First-principles data

When In4Au3P7 [R3m] is calculated with PET-MAD-S 1.6 (machine-learned potential), the lowest optical phonon frequency at Γ (imaginary shown as negative) is 19.35 cm-1.
When a free-standing 2D crystal of GaSe is calculated with DFT (PBEsol), the in-plane ⟨Y<sub>2D</sub>⟩ is 70.99 N/m.
When Ba2Bi [I4/mmm] (-1% biaxial strain in the (001) plane) is calculated with DFT (PBE), the atomic volume is 46 Å3/atom.
We ran HSE06 hybrid DFT on a free-standing 2D crystal of LuCl<sub>3</sub> and found that its ionization potential is 9.4 eV.